We ran PET-OMat-S (machine-learned potential) on Pb3SnTe4 in Cmmm and found that its bulk modulus is 37 GPa.
We ran DFT (PBE) on orthorhombic ordered In0.5Ga0.5P0.5As0.5 in Pmm2 and found that its bulk modulus is 59 GPa.
We ran PET-OMat-S (machine-learned potential) on monoclinic CuIn2Ni in C2/m and found that its bulk modulus is 87 GPa.
When cubic titanium dioxide (TiO2) in Fd-3m is calculated with r2SCAN meta-GGA, the bulk modulus is 99 GPa. In the lab, TiO2 (rutile, P42/mnm) shows a bulk modulus of 215.5 GPa (adiabatic, ultrasonic).
When TiHfSiN in R3m is calculated with PET-MAD-S 1.6 (machine-learned potential), the bulk modulus is 164 GPa.
We ran PBE+D3(BJ) on trigonal ordered InSe0.625S0.375 in P3m1 and found that its bulk modulus is 28 GPa.
When Sb2AlGaN4 in Pm is calculated with SevenNet-l3i5 (machine-learned potential), the bulk modulus is 75 GPa.
We ran MACE-MPA-0 (machine-learned potential) on orthorhombic AsGaPTl in Ima2 and found that its bulk modulus is 58 GPa.